DFT results

PBEsol + Landauer transport gives the Σ67 (776)[1-10] symmetric tilt grain boundary in bcc Mo (remark: the same calculation in r2SCAN missed its lab check) an area-specific resistance of 0.745 fΩ m², a R̄ of 48.3 % and a Landauer conductance per unit cross-sectional area of 0.6482 ×10¹⁵ S/m².
optB88-vdW//rev-vdW-DF2 gives the reaction AlCl2* → AlCl* + Cl* on Ru(0001) (remark: the same calculation in rev-vdW-DF2 missed its lab check) a forward activation barrier from the adsorbed reactant of 0.07 eV.